According to DFT (r2SCAN), LaIrGe$_3$ (I4mm) has an atomic volume of 20 Å³ per atom.
At the rVV10 level, AlP$_2$N$_3$ (Fmm2) shows an atomic volume of 12 Å³ per atom.